DFT results

HSE06 run on 4H-SiC in P63mc, Ga on Si's site next to O on C's site, 4H polytype, charge 0, spin 1/2, on the hexagonal site of Si and the quasi-cubic site of C, about C1 symmetry, nucleus: Si with 3 C at 1.85 Å, with the most spin (remark: the isotropic part lacks core polarization) finished: principal ²⁹Si hyperfine value (smallest in size) = -176 MHz, principal ²⁹Si hyperfine value (middle in size) = -176 MHz, principal ²⁹Si hyperfine value (largest in size) = -343 MHz